Simulation summary

When GaY3O6 (Cmc21) (-1% biaxial strain in the (001) plane) is calculated with r²SCAN, the energy relative to the unstrained cell is 2.674 meV/atom and the mean in-plane stress, positive in tension is -2.985 GPa.

When B2SbAs (Cm) (+3% uniaxial strain along [100], other dimensions held) is calculated with PET-OMAD-S (machine-learned potential), the energy relative to the unstrained cell is 9.986 meV/atom and the uniaxial stress, positive in tension is 6.623 GPa.

We ran r²SCAN on Mg3Hg4Se2Te5 (R3m) (+1.6% uniaxial strain along [0001]) and found that its energy relative to the unstrained cell is 1.379 meV/atom and its uniaxial stress, positive in tension is 0.862 GPa.

We ran PBEsol on Mo2PbSrO8 (I-4) (-1.6% uniaxial strain along [001]) and found that its energy relative to the unstrained cell is 0.995 meV/atom and its uniaxial stress, positive in tension is -1.185 GPa.